DFT results

Hf(HF)(NH)F3 on Hf/N-terminated HfN(100) by rev-vdW-DF2 → Hf–N bond length in the adsorbate 1.94 Å, N–H bond length in the adsorbate 1.02 Å